Computed values

| Crystal | Space group | System | Theory | Remark | Substitution energy [eV] |
|---|---|---|---|---|---|
| trigonal GaBPSb | No. 156 | Sn dopant on a P site, substitution level 1/9 | DFT-HSE06 | doubtful | 2.6 |
| gamma′-Ni3Al | No. 221 | Mn dopant on an Al site, substitution level 1/8 | PET-OMat-S (machine-learned potential) | - | 1.2 |
| orthorhombic Rb2GeAs2 | No. 72 | Sb dopant on an As site, substitution level 1/12 | PET-OMat-S (machine-learned potential) | - | 0.3 |
| B20 CoSi | P213 | Mn substituting for Si, 1 in 16 | vdW-DF-cx | doubtful: it includes the strain energy of another functional's geometry | 1.9 |
| tetragonal ZrNb3C2N2 | No. 123 | Hf dopant on a Zr site, substitution level 1/4 | DFT-PBEsol | - | -0.1 |
| ε-Co3N | - | Ge dopant on a Co site, substitution level 1/18 | DFT-PBEsol | - | 0.8 |
| tetragonal ZnInAlTe4 | No. 82 | Hf dopant on an In site, substitution level 1/5 | DFT-r2SCAN | - | 0.6 |
| orthorhombic Ca3VN3 | No. 63 | Pb dopant on a vanadium site, substitution level 1/4 | r2SCAN+rVV10 | - | 4.7 |
| Sc3Pt2Au | P4/mmm | Cu substituting for Pt, 1 in 8 | DFT-r2SCAN | - | 1.8 |
| rhombohedral YPt4GaAl2 | No. 166 | Pb dopant on a Ga site, substitution level 1/4 | DFT-PBEsol | - | 3.0 |
| Sr2AlNbO6 | Fm-3m | Ga substituting for Nb, 1 in 4 | DFT-r2SCAN | - | 7.8 |
| ilmenite CdSnO3 | No. 148 | Hf dopant on a Sn site, substitution level 1/8 | BLYP | doubtful: it includes the strain energy of another functional's geometry | -6.5 |
| monoclinic HfSi2 | No. 15 | In dopant on a Hf site, substitution level 1/10 | DFT-PBEsol | - | 4.9 |
| YHBrI | P-6m2 | Hf substituting for Y (site 2 of 2), 1 in 8 | rev-vdW-DF2 | - | 3.0 |
| hexagonal CrNiP | No. 189 | As dopant on a P site (9-fold site), substitution level 1/9 | DFT-PBEsol | - | 1.4 |
| PbZnSe2 | P63mc | Ga substituting for Pb, 1 in 8 | BEEF-vdW | doubtful | 0.6 |
| orthorhombic Ba5Au2Ga | No. 69 | Li dopant on an Au site, substitution level 1/8 | DFT-PBEsol | - | 1.6 |
| tetragonal ZnGa2S4 | No. 111 | As dopant on a S site, substitution level 1/16 | SevenNet-l3i5+D3(BJ) (machine-learned potential) | - | 1.7 |
| MgCdZn2Se4 | I-42m | S substituting for Se, 1 in 16 | MACE-MPA-0+D3(BJ) (machine-learned potential) | - | -0.3 |
| rhombohedral Hf2CSn | No. 166 | Zr dopant on a Hf site, substitution level 1/14 | DFT-PBEsol | - | -0.1 |
| BaWN3 | P1 | S substituting for N (site 5 of 6), 1 in 18 | DFT-r2SCAN | - | 0.3 |
| Ga3Al4As7 | I-4m2 | In substituting for Ga (site 1 of 2), 1 in 6 | DFT-HSE06 | doubtful: it includes the strain energy of another functional's geometry | 0.3 |
| hexagonal Ca2Ni12P7 | No. 174 | Sr dopant on a Ca site (15-fold site), substitution level 1/4 | optB88-vdW | doubtful: it includes the strain energy of another functional's geometry | 0.6 |
| monoclinic Pt3Si | - | Ag dopant on a Pt site (site 2 of 3), substitution level 1/24 | DFT-PBEsol | - | 0.9 |
| rhombohedral LiNbO2 | No. 160 | Mo dopant on a Nb site, substitution level 1/13 | AM05 | doubtful: it includes the strain energy of another functional's geometry | 3.0 |
| cubic ordered Hf0.5Zr0.5V2 | No. 216 | Ta dopant on a Hf site, substitution level 1/4 | DFT-PBEsol | - | -0.3 |
| tetragonal MgIn2 | No. 139 | Cd dopant on a Mg site, substitution level 1/9 | PET-OMat-S (machine-learned potential) | - | 0.2 |
| monoclinic NbAs2 | No. 12 | Cu dopant on an As site (8-fold site), substitution level 1/24 | WC | doubtful: it includes the strain energy of another functional's geometry | 2.5 |
| monoclinic ordered Cd0.25Zn0.75S0.75Te0.25 | No. 8 | Bi dopant on a S site (site 3 of 3), substitution level 1/12 | DFT-HSE06 | - | 3.0 |
| rhombohedral ordered Hf0.75Zr2.25O | No. 155 | S dopant on an O site (next to 3 Hf and 3 Zr), substitution level 1/8 | vdW-DF2 | doubtful: it includes the strain energy of another functional's geometry | 3.6 |
| TaMo3Se7Te | P3m1 | Br substituting for Te, 1 in 4 | r2SCAN+D3(BJ) | doubtful: the cells may differ in a second way, such as a distortion that only some of them made, so their differences needn't come from the stated change | -0.1 |
| monoclinic PdAu2Zn5 | No. 12 | Pt dopant on a Pd site, substitution level 1/4 | DFT-r2SCAN | - | -0.2 |